Q: What does r²SCAN give for CsIrSe2 (R-3m, no. 166) (on the lattice of CsIrS2)?
A: The static permittivity is 11.0.

Q: What does PBEsol give for Ba2SrO3 (Cmcm, no. 63) (at 6 GPa)?
A: The lowest optical phonon at the zone centre (negative if imaginary) is 97.84 cm⁻¹, the mean electronic relative permittivity is 4.620 and the long-wavelength refractive index (mean over directions) is 2.150.